Compound & Case & Theory & Remark & Result \\
\hline
SiO2 on Si(001) under 1.5% biaxial tension & model's only Si atom bonded to three O and one H in the amorphous SiO2 in a stack & PBEsol on HSE06 geometries & atoms' shifts narrowly missed their lab check; one small model of the interface; the frozen core made Si's shifts 12% too large in test molecules; includes this model's interface dipole & initial-state Si 2p binding-energy shift (relative to the mean line inside the Si) 1.14 eV \\
Si3N4 on GaN(1-100) & model's only Si atom bonded to four N and one H in the amorphous Si3N4 in a stack & PBEsol on HSE06 geometries & atoms' shifts narrowly missed their lab check; one small model of the interface; the frozen core made Si's shifts 12% too large in test molecules & initial-state Si 2p chemical shift referenced to the mean peak position inside the amorphous Si₃N₄ layer -0.08 eV \\
film of SiO₂ on (001) Si₀.₇₅Ge₀.₂₅ fully strained to Si & model's only Si atom bonded to three O and one Ge in the Si0.75Ge0.25 in a stack & PBEsol on HSE06 geometries & atoms' shifts narrowly missed their lab check; one small model of the interface; the alloy is an ordered stand-in; the frozen core made Si's shifts 12% too large in test molecules & initial-state Si 2p binding-energy shift (relative to the mean line inside the Si0.75Ge0.25) 1.68 eV \\